monoclinic Pb3ZrTiSnO9 (space group Cm) / LAK / heat of formation: -2.40 eV/atom
monoclinic ScLaSe3 (space group P2_1/m) / DFT (r2SCAN) / heat of formation: -2.08 eV/atom
monoclinic IrSnTe4 (space group C2/m) / MS-PBEl (remark: doubtful: it includes the strain energy of another functional's geometry) / heat of formation: -0.22 eV/atom
tetragonal Mn2Pd3 (space group I4/mmm) / DFT (r2SCAN) (remark: not the ground state) / heat of formation: -0.43 eV/atom